Within DFT-r2SCAN, an In atom (with a share of the trapped electrons; neighbours O at 2.16, 2.16, 2.21 and 2.29 Å; nearest metal Zn at 2.79 Å; 1.71 Å from the defect) at an O vacancy (charge 0; the missing O was bonded to 1 In and 3 Zn; nearest metals Zn at 1.6 Å, In at 1.7 Å, Zn at 1.8 Å, Zn at 2.8 Å and Zn at 3.3 Å) in glassy InGaZnO4 (remark: a learned potential made the glass; includes a lasting rearrangement of the glass) is found to have a change in s-orbital occupation in the atomic sphere relative to the same atom in the defect-free structure of 0.10.